| Formula | Space group | Case | experiment | Functional | Remark | Result |
|---|---|---|---|---|---|---|
| (0 1 0) monoclinic Sc2CuGe2 surface | C2/m | 6.0 Å film | - | r2SCAN meta-GGA | - | work function Φ 3.95 eV |
| (0 1 0) orthorhombic BaZn2Sb2 surface | Pnma | 9.0 Å film | - | EV93 | - | computed band gap 0.88 eV |
| trigonal TiIrSi | P31m | neutral Si vacancy (next to 6 Ir and 3 Ti), 27-atom cell, from the pure elements | - | rev-vdW-DF2 | doubtful: it includes the strain energy of another functional's geometry | ΔE_f 2.14 eV |
| triclinic AlGaP2S6Se2 | P1 | - | - | PET-MAD-S 1.6+D3(BJ) (machine-learned potential) | - | V/N 23.1 Å³ per atom |
| Cr2GaC | R-3m | - | - | TM | doubtful: it includes the strain energy of another functional's geometry | formation enthalpy -0.13 eV/atom |
| (0 1 0) monoclinic AgGaTe2 surface | P21/c | 8.2 Å film | - | HSE06 hybrid DFT | - | surface energy per unit area 0.19 J m-2 |
| rhombohedral RbBrCl2 | R-3m | neutral Cl vacancy, 48-atom cell | - | r2SCAN meta-GGA | - | net magnetic moment of the simulation cell (spin only) 1 μB; largest local magnetic moment (spin contribution) 0.480 μB |
| orthorhombic AgCuIn4 | Fmmm | neutral Cu vacancy, 24-atom cell, from the pure elements | - | AM05 | doubtful: it includes the strain energy of another functional's geometry | ΔE_f 0.34 eV |
| cubic Y2CoZn | Fm-3m | Cu dopant on a Co site, 1 in 8 | - | r2SCAN+rVV10 | - | D(E) averaged from about 0.4 eV below to about 0.4 eV above E_F 0.653 states/eV per atom |
| MgHfPtPd | F-43m | - | - | PET-OMat-S (machine-learned potential) | - | lowest Γ-point phonon frequency excluding acoustic modes (imaginary reported as negative) 79.32 cm⁻¹ |
| (1 1 0) cubic Mn2FeGe surface | F-43m | 6.0 Å film | - | r2SCAN meta-GGA | doubtful | surface energy per unit area 1.32 J m-2 |
| hexagonal Ga2O3 | P63/mmc | In dopant on a Ga site (6-fold site), 1 in 16 | undoped Ga2O3 (monoclinic, C2/m): band gap = 4.9 eV | DD-PBE0 | - | computed largest energy gap near the Fermi level 4.318 eV; computed HOMO-LUMO gap 4.318 eV |